Calculated properties

1. wurtzite CuCl (P63mc), +3% biaxial strain in the (0001) plane: PET-OMat-S (machine-learned potential) energy relative to the unstrained cell 7.364 meV/atom, mean in-plane stress, positive in tension 2.104 GPa
2. ordered Sn<sub>0.25</sub>Si<sub>0.75</sub>C (P-43m, no. 215), uniaxial strain ε = -1.2% along [111]: PBE+D3 energy relative to the unstrained cell 2.336 meV/atom, uniaxial stress, positive in tension -5.360 GPa